First-principles data

Within G0W0 with the Bethe-Salpeter equation (from r2SCAN), Ga2 O7 Sb2 Sr1 [R32, rhombohedral] is found to have a G0W0-BSE energy of the first direct exciton of 4.75 eV and a calculated exciton binding energy included in the optical gap of 0.90 eV.
ordered Mg$_{0.75}$Zn$_{0.25}$O [Pm$\bar{3}$m, cubic] was studied in G0W0 with the Bethe-Salpeter equation (from r2SCAN), where its G0W0-BSE energy of the first direct exciton equals 6.11 eV and its calculated exciton binding energy included in the optical gap equals 0.32 eV.